Simulation summary

compound	space group	functional	average distance from the Mo site to its 8 nearest neighbors [angstrom]
PtMoSe3Te	Cm	r²SCAN+D3(BJ)	2.712
MoRe4Ta2	C2/m	DFT (r2SCAN)	2.727